{"compound": "K2TeBr4I2", "space_group": "I4/m", "method": "TPSSh", "calculated bandgap [eV]": 2.37}